Calculated properties

[r2SCAN+rVV10] Ba2CePaP4 (P2/m): Drude plasma frequency = 1.02 eV, rms electron group velocity at EF = 1.44 ×10⁵ m/s, electrical resistivity times electron MFP = 108 ×10⁻¹⁶ Ω m², smallest principal plasma frequency = 0.95 eV, highest plasma frequency ωp in any direction = 1.07 eV, resistivity × MFP along the best axis = 95.2 ×10⁻¹⁶ Ω m²
[r2SCAN+rVV10] Rb2Au2UTe4 (C2/m): heat of formation = -0.85 eV atom⁻¹
[r2SCAN+rVV10] BaSr2GeO (P4/mmm): average Bader charge of Ba = 1.18 e, average Bader charge of Sr = 1.34 e, average Bader charge of Ge = -2.33 e, average Bader charge of O = -1.53 e
[r2SCAN meta-GGA] BaY2Mg9 (R-3m): DOS at EF = 0.77 per eV per atom
[r2SCAN+rVV10] K6SbO5Br (F-43m): theoretical smallest same-k valence-to-conduction gap with SOC = 1.53 eV
[r2SCAN+U] SrFeIrO6 (P312): CBM effective mass = 4.70 m0
[r2SCAN meta-GGA] K6SrO4 (P63mc): electron effective mass for density of states calculations = 0.53 m0, 300 K effective density of conduction-band states NC = 9.8e+18 cm⁻³, energy of the next conduction band above the lowest one = 1.75 eV, hole eff. mass = 22 m0, m*_DOS,h = 26 m0, effective DOS Nv (T = 300 K) = 3.4e+21 cm⁻³
[r2SCAN meta-GGA] YAl2Ge2 (P-3m1): unscreened Drude plasma energy = 4.78 eV, smallest principal value of unscreened ħω_p = 1.83 eV, lowest plasmon energy = 15.39 eV, onset of interband transitions = 0.33 eV, opaque-surface solar absorptance α_sol = 49 %, light transmittance τv of a 10 nm layer = 28 %